Computed values

| Crystal | Case | Functional | Density of states within about 0.4 eV of the Fermi level [states/eV per atom] | Spin polarisation near the Fermi level [%] | Net spin moment of the cell [μB] | Largest spin moment on one atom [μB] |
|---|---|---|---|---|---|---|
| hcp iridium | Mn_Ir, doped with 6.25% manganese | PBE | 1.201 | 5.78 | 2.417 | 2.909 |